Crystal	System	Method	Remark	Integrated spin magnetization in the atom's Voronoi volume [electrons]
diamond cubic Si	(Zn_Si–Cr_i) defect complex, charge +1, spin 3/2, about C3v symmetry, nucleus: Cr with 1 Zn at 2.45 Å and 9 Si at 2.57 to 2.87 Å, part of the defect and with the most spin	r2SCAN on HSE06 geometries	may be spin-contaminated	3.305